{"compound": "surface reaction CH₂CH_ads → C₂H₂_ads + H_ads on single-crystal Ru(0001)", "method": "rev-vdW-DF2", "C-H separation at the saddle point for the dissociating bond [Å]": 1.55, "abs(ν_imag) at the TS, rigid slab [cm-1]": 802, "Bader charge on the adsorbate in the transition state (net) [e]": -0.50, "ZPE difference between transition state and initial state [eV]": -0.10}